Computed values

According to r2SCAN+rVV10, aminated m-HfO2(001) (3.8 bridging NH2, 3.8 bridging OH per nm²) with adsorbed CO (molecular adsorption, coverage 0.95 nm⁻²) (remark: the surface is metastable, as it has a lower form) has a Q_Bader(adsorbate), net of -0.04 e and a vacuum-level change caused by the adsorbate of -0.09 eV.

At the r2SCAN+rVV10 level, an atom of fluorine adsorbed on SH- and H-functionalized Ge(100)-2×1 (one of each on every dimer, SH groups aligned on the same side of the row) (coverage of 0.78 nm⁻²) (remark: a bond of the surface opens) shows a Q_Bader(adsorbate), net of -0.77 e, a vacuum-level change caused by the adsorbate of 0.04 eV and an absolute Hirshfeld spin moment of the adsorbate of 0.01 Bohr magnetons.

According to rev-vdW-DF2, IrF adsorbed on Ir(111) precovered with 2.9 I per nm² (1.03 nm² cell) has an adsorbate net charge from Bader charge analysis of -0.24 e, a ΔWF on adsorption of 0.48 eV and a largest harmonic frequency of the adsorbed species of 585 cm^-1.

At the r2SCAN+rVV10 level, GaMe3 adsorbed on Si(100)-(2×1), with one OH and one H on each dimer, and every OH on the same side of the row (molecular adsorption, coverage 0.85 nm⁻²) shows a Q_Bader(adsorbate), net of -0.04 e and a vacuum-level change caused by the adsorbate of 0.38 eV.

According to rev-vdW-DF2, Mo(C2H4)Cl3 adsorbed on the Mo (110) facet has an adsorbate net charge from Bader charge analysis of -1.87 e, an adsorbate-induced work function change, one adsorbate per 1.12 nm² of -0.44 eV and a largest harmonic frequency of the adsorbed species of 2975 cm^-1.

At the rev-vdW-DF2 level, Ru(CO) on CO/Ru(0001) at a precoverage of 9.8 CO/nm² (surface cell area 1.02 nm²) (remark: an adsorbed state may be short-lived) shows an adsorbate net charge from Bader charge analysis of 0.10 e, a ΔWF on adsorption of -0.24 eV and a largest harmonic frequency of the adsorbed species of 1819 cm^-1.

According to rev-vdW-DF2, Ni(Me-amd)2 adsorbed on Al/Ni-terminated NiAl(110) precovered with 4.9 CN per nm² (1.64 nm² cell, Me-amd: N,N'-dimethylacetamidinate) has an adsorbate net charge from Bader charge analysis of -1.86 e, a ΔWF on adsorption of -0.81 eV and a largest harmonic frequency of the adsorbed species of 3110 cm^-1.

At the rev-vdW-DF2 level, C2H5 adsorbed on the Si-terminated TaSi2(10-12) surface shows an adsorbate net charge from Bader charge analysis of -0.66 e, an adsorbate-induced work function change, one adsorbate per 1.53 nm² of -0.37 eV and a largest harmonic frequency of the adsorbed species of 3011 cm^-1.

According to r2SCAN+rVV10, HCOOH on a suspended single layer of MoS2 (molecular adsorption, coverage 0.72 nm⁻²) has a Q_Bader(adsorbate), net of -0.02 e and a vacuum-level change caused by the adsorbate of -0.04 eV.

At the rev-vdW-DF2 level, CH3N(CH3)CH2CH(CH2)O/θ-CuAl2(001) (Al-terminated) (remark: the surface itself rearranges) shows an adsorbate net charge from Bader charge analysis of -1.74 e, an adsorbate-induced work function change, one adsorbate per 1.46 nm² of -0.91 eV and a largest harmonic frequency of the adsorbed species of 3040 cm^-1.

According to rev-vdW-DF2, CH2C(CH2)O adsorbed on Pt(111) has an adsorbate net charge from Bader charge analysis of -0.21 e, an adsorbate-induced work function change, one adsorbate per 1.29 nm² of -0.48 eV and a largest harmonic frequency of the adsorbed species of 3077 cm^-1.

At the r2SCAN+rVV10 level, 1,2,4-triazole adsorbed on bare Cu(111) (molecular adsorption, coverage 1.14 nm⁻²) shows a Q_Bader(adsorbate), net of 0.05 e and an adsorbate-induced work-function shift, Δφ of -0.66 eV.

According to rev-vdW-DF2, Ti(HCl)(NH) adsorbed on the N/Ti-terminated TiN(100) surface has an adsorbate net charge from Bader charge analysis of -0.04 e, an adsorbate-induced work function change, one adsorbate per 1.07 nm² of -0.15 eV and a largest harmonic frequency of the adsorbed species of 3447 cm^-1.

According to r2SCAN+rVV10, adsorbed ClF3 on CH3-terminated amorphous SiO2, with 4.1 CH3 per nm² bonded to surface Si (molecular adsorption, coverage 0.69 nm⁻²) (remark: one small patch, and a learned potential made the glass; at best metastable, as a reacted form is lower in r2SCAN+rVV10) has a Q_Bader(adsorbate), net of -0.06 e and a vacuum-level change caused by the adsorbate of 0.13 eV.

At the r2SCAN+rVV10 level, AlMe2Cl adsorbed on a free monolayer of WS2 (molecular adsorption, coverage 0.72 nm⁻²) shows a Q_Bader(adsorbate), net of 0.01 e and a vacuum-level change caused by the adsorbate of 0.33 eV.

At the rev-vdW-DF2 level, SiClF adsorbed on the Ni/Si-terminated NiSi(111) surface (remark: some starts fell apart, so it may be short-lived) shows an adsorbate net charge from Bader charge analysis of -0.14 e, an adsorbate-induced work function change, one adsorbate per 1.16 nm² of 0.32 eV and a largest harmonic frequency of the adsorbed species of 825 cm^-1.

At the r2SCAN+rVV10 level, the ZrCl4/Cu2O(111) adsorption system with a bare substrate (molecular adsorption, coverage 0.81 nm⁻²) (remark: partly dissociated, with a bond stretched by over 18%; the gap nearly closes, so it's sensitive to the cell and method; a bond of the surface opens) shows a Q_Bader(adsorbate), net of 0.01 e and a vacuum-level change caused by the adsorbate of 1.22 eV.

At the r2SCAN+rVV10 level, atomic Cl on rutile TiO2(110) with no coadsorbates (coverage of 0.87 nm⁻²) (remark: a self-trapped state could be lower; the gap nearly closes, so it's sensitive to the cell and method; a bond of the surface opens) shows a Q_Bader(adsorbate), net of -0.50 e, a vacuum-level change caused by the adsorbate of 0.53 eV and an absolute Hirshfeld spin moment of the adsorbate of 0.02 Bohr magnetons.

According to rev-vdW-DF2, SiH3 adsorbed on Mo/Si-terminated tetragonal MoSi2(110) has an adsorbate net charge from Bader charge analysis of -0.20 e, an adsorbate-induced work function change, one adsorbate per 1.25 nm² of 0.05 eV and a largest harmonic frequency of the adsorbed species of 2117 cm^-1.

According to rev-vdW-DF2, CH3C(C)NCCH adsorbed on Co/Si-terminated CoSi(100) has an adsorbate net charge from Bader charge analysis of -2.25 e, an adsorbate-induced work function change, one adsorbate per 1.17 nm² of -0.33 eV and a largest harmonic frequency of the adsorbed species of 3045 cm^-1.

At the r2SCAN+rVV10 level, (3-dimethylaminopropyl)dimethylindium adsorbed on hydroxylated wurtzite ZnO(0001), with 5.6 bridging OH per nm² (molecular adsorption, coverage 0.92 nm⁻²) (remark: partly dissociated, with a bond stretched by over 18%; the slab has an unscreened polarization field; a bond of the surface opens) shows a Q_Bader(adsorbate), net of -0.01 e and a vacuum-level change caused by the adsorbate of 1.01 eV.

According to rev-vdW-DF2, Ti(CH3C(CH2)CH3)(N(CH3)2)2Cl adsorbed on Al-terminated Al3Ti(110) has an adsorbate net charge from Bader charge analysis of -2.34 e, an adsorbate-induced work function change, one adsorbate per 1.87 nm² of -0.42 eV and a largest harmonic frequency of the adsorbed species of 3024 cm^-1.

According to rev-vdW-DF2, Ta(NH3)Cl2* on the N-terminated ε-TaN(10-11) surface has an adsorbate net charge from Bader charge analysis of 0.59 e, an adsorbate-induced work function change, one adsorbate per 1.12 nm² of -0.25 eV and a largest harmonic frequency of the adsorbed species of 3436 cm^-1.

According to r2SCAN+rVV10, atomic F adsorbed on GaN(10-10), with one F on each top Ga and one H on each top N (coverage of 1.01 nm⁻²) (remark: the program warned about an electronic state; a self-trapped state could be lower; the gap nearly closes, so it's sensitive to the cell and method) has a Q_Bader(adsorbate), net of -0.75 e, a vacuum-level change caused by the adsorbate of 0.40 eV and an absolute Hirshfeld spin moment of the adsorbate of 0.00 Bohr magnetons.

At the r2SCAN+rVV10 level, GaMe3 adsorbed on bare β-Ga2O3(010) (molecular adsorption, coverage 0.73 nm⁻²) (remark: the surface is metastable, as it has a lower form; at best metastable, as a reacted form is lower in r2SCAN+rVV10) shows a Q_Bader(adsorbate), net of 0.06 e and a vacuum-level change caused by the adsorbate of -0.16 eV.

At the rev-vdW-DF2 level, CH3N(CH3)CH2CHN(CH3)CH3 adsorbed on the Si-terminated CoSi2(111) surface shows an adsorbate net charge from Bader charge analysis of -0.47 e, an adsorbate-induced work function change, one adsorbate per 1.12 nm² of -1.95 eV and a largest harmonic frequency of the adsorbed species of 3046 cm^-1.

At the rev-vdW-DF2 level, BCl2 adsorbed on Rh(111) shows an adsorbate net charge from Bader charge analysis of -0.05 e, an adsorbate-induced work function change, one adsorbate per 1.01 nm² of -0.09 eV and a largest harmonic frequency of the adsorbed species of 637 cm^-1.

At the r2SCAN+rVV10 level, SiCl4 on bare beta-Si3N4(10-10) (molecular adsorption, coverage 0.76 nm⁻²) (remark: at best metastable, as a reacted form is lower in r2SCAN+rVV10) shows a Q_Bader(adsorbate), net of 0.04 e and a vacuum-level change caused by the adsorbate of -0.88 eV.

At the rev-vdW-DF2 level, CH2N adsorbed on the Al-terminated Al3Ta(110) surface shows an adsorbate net charge from Bader charge analysis of -1.64 e, an adsorbate-induced work function change, one adsorbate per 1.4 nm² of -0.14 eV and a largest harmonic frequency of the adsorbed species of 3009 cm^-1.

At the r2SCAN+rVV10 level, CH3CH2OH on clean Pd(111) (molecular adsorption, coverage 0.95 nm⁻²) shows a Q_Bader(adsorbate), net of 0.05 e and an adsorbate-induced work-function shift, Δφ of -0.75 eV.

At the r2SCAN+rVV10 level, OH on clean Ti(0001) (molecular adsorption, coverage 0.84 nm⁻²) (remark: the slab's magnetism is unchecked; the slab's magnetism is probably much exaggerated; at best metastable, as a reacted form is lower in r2SCAN+rVV10; some Bader basins are ill defined) shows a Q_Bader(adsorbate), net of -0.76 e.

According to rev-vdW-DF2, Al(C2H5)Cp adsorbed on Al-terminated γ-TiAl(110) (remark: some starts fell apart, so it may be short-lived) has an adsorbate net charge from Bader charge analysis of -0.59 e, an adsorbate-induced work function change, one adsorbate per 1.37 nm² of -0.40 eV and a largest harmonic frequency of the adsorbed species of 3139 cm^-1.